At the PBE+D3(BJ) level, a 2D sheet of ordered W0.5Mo0.5S0.5Se1.5 (Cm) (1 layer thick) (remark: doubtful) shows an electron affinity of 3.95 eV.

At the DFT (r2SCAN) level, a neutral vacancy on the Sn sublattice (VSn) in a sheet of PtZrSn2S4Se4 (periodic cell with 36 atoms) shows an electron affinity of 5.28 eV.